With r²SCAN+rVV10//rev-vdW-DF2, we obtain for the loss of one H atom from adsorbed CHC(C)OH to the Ir(100) surface, leaving CHC(C)O* and H* (remark: the same calculation in rev-vdW-DF2 missed its lab check) a forward activation barrier from the adsorbed reactant of 1.37 eV.

With rev-vdW-DF2, we obtain for the dissociation CH$_3$CH$_2$OH* → CH$_3$CHOH* + H* on the Mo(110) surface precovered with 1.1 toluene molecules per nm² (1.75 nm² surface supercell) (remark: this method missed its lab check on clean surfaces' barriers) a forward activation barrier from the adsorbed reactant of 0.68 eV and a transition-state energy relative to the separately adsorbed products of 1.18 eV.